First-principles data

compound  symmetry  functional  remark  energy of formation [eV per atom]
Mg2GeS4  I-42m  TM  doubtful: it includes the strain energy of another functional's geometry  -1.02
In2Al2As3Sb  R3m  LAK  doubtful: it includes the strain energy of another functional's geometry  -0.38
TaRuRhGa  F-43m  PET-OMat-S (machine-learned potential)  -  -0.51
InGeGaTe3  I4mm  DFT-PBEsol  -  -0.18